With HSE, we obtain for a Ga dangling bond with three N back-bonds where Zn replaces the Ga, near the Si₃N₄/GaN interface on the polar faces (0.6 Å into the GaN from its (0001) gallium-face interface with Si₃N₄ (interface 1)) (remark: one site in one model; a hybrid's energy for a metal is a doubtful reference; not checked against measurements) a passivation reaction energy (negative if exothermic) exchanging atoms with hcp Zn and α-Ga (Fermi level at mid-gap of GaN) of 0.60 eV.